crystal	symmetry	functional	formation energy per atom [eV per atom]
As2LiNi4	P42/mnm, #136	r²SCAN	-0.4